First-principles data

Crystal & Space group & System & Method & ρ₀λ product along a (constant mean free path approximation) [×10⁻¹⁶ Ω m²] & c-axis ρ₀λ figure of merit in the constant-mean-free-path approximation [×10⁻¹⁶ Ω m²] & Constant-mean-free-path ρλ (harmonic mean over the three principal axes) [×10⁻¹⁶ Ω m²] \\
\hline
Sc5Ge3 & P63/mcm & r2SCAN structure & GGA-PBEsol & 38.0 & 28.8 & 34.4 \\